Q: What does r2SCAN give for CaMg₂Rh₂ (P4/mbm)?
A: The reflectance (λ = 450 nm) is 50 %, the reflectance (λ = 550 nm) is 52 %, the reflectance (λ = 633 nm) is 50 % and the reflectance (λ = 650 nm) is 51 %.

Task: estimate the r2SCAN result for TaVGe (P4/nmm).
Answer: unsigned quadrupole coupling constant (QCC) of V 2.35 MHz, highest ν_NQR(V) 0.504 MHz, Vzz at the Ge nucleus -1.51 ×10²¹ V/m², (Vxx − Vyy)/Vzz at the Ge site 0.00, unsigned quadrupole coupling constant (QCC) of Ge 7.14 MHz and highest ν_NQR(Ge) 1.19 MHz

Q: What does r2SCAN give for Ti2PtCuGa2 (P-6m2)?
A: The average imaginary part of the interband relative permittivity (800–2500 nm) is 25.

Q: What does r2SCAN give for DyRhZn (Pnma)?
A: The elastic constant C11 is 156 GPa, the elastic constant C12 is 95.5 GPa, the elastic constant C13 is 75.4 GPa, the elastic constant C22 is 135 GPa, the elastic constant C23 is 105 GPa and the elastic constant C33 is 167 GPa.

Q: What does r2SCAN+U give for AlCrWO6 (P-31c)?
A: The Weiss temperature is -5.7 K.

Task: estimate the HSE06 result for MgFeRhO₄ (P4₁22).
Answer: calculated band-gap energy 2.61 eV

Q: What does r2SCAN give for Rh₄Zn₃Si (I4/mmm)?
A: The plasma frequency ωp is 5.95 eV, the root mean square (RMS) electron velocity on the Fermi surface is 8.09 ×10⁵ m/s, the ρλ is 11.9 ×10⁻¹⁶ Ω m², the lowest Drude plasma frequency is 5.72 eV, the largest principal plasma frequency is 6.06 eV and the figure of merit ρλ along the optimal transport axis is 11.4 ×10⁻¹⁶ Ω m².

Q: What does r2SCAN give for Zr₂OS₃ (C2/m)?
A: The ΔEf is -2.21 eV atom⁻¹.